Simulation summary

dissociation of adsorbed BH2OC(CH3)(CHC(CH3)(O)) into acac* and BH2* on Ir(100), acac: acetylacetonate | harmonic transition-state theory on r2SCAN+rVV10//rev-vdW-DF2 (remark: the same calculation in rev-vdW-DF2 missed its lab check on barriers; the barrier may be far too high, as the path may not begin at the reactant's lowest pose; a reactant or product has no intact minimum; further bonds break past the saddle) | log10 of the reactive sticking coefficient at 300 °C 0.0
reaction Ti(N(CH3)2)4* → Ti(N(CH3)2)3* + N(CH3)2* on Si-terminated C54-TiSi2(111) precovered with 7.7 CH3 per nm², surface cell area 1.82 nm² | harmonic transition-state theory on r2SCAN+rVV10//rev-vdW-DF2 (remark: the same calculation in rev-vdW-DF2 missed its lab check on clean surfaces' barriers; the barrier may be too high, as the path starts above the reactants' lowest state; the surface itself rearranges; the layer rearranges into a higher form than its reference, and a lower one may exist; may be too fast, as any rise to the separated fragments isn't counted) | log10 of the reactive sticking coefficient at 300 °C, neglecting site blocking by the layer -24.6
decomposition of surface-bound BH3 to surface-bound BH2 and H on Mo(321) with 7.2 coadsorbed Br atoms per nm², surface cell area 1.11 nm² | harmonic transition-state theory on rev-vdW-DF2 (remark: this method missed its lab check on clean surfaces' barriers; any barrier to entering the layer is left out) | log10 of the reactive sticking coefficient at 300 °C, neglecting site blocking by the layer 0.0
splitting of HCOOH* into HCO* and OH* on the (0001) face of ruthenium with preadsorbed oxygen at 5.9 × 10¹⁴ cm⁻², surface cell area 1.02 nm² | harmonic transition-state theory on optB88-vdW//rev-vdW-DF2 (remark: the same calculation in rev-vdW-DF2 missed its lab check on clean surfaces' barriers; the barrier may be too high, as the path starts above the reactants' lowest state; any barrier to entering the layer is left out) | log10 of the reactive sticking coefficient at 300 °C, neglecting site blocking by the layer -3.0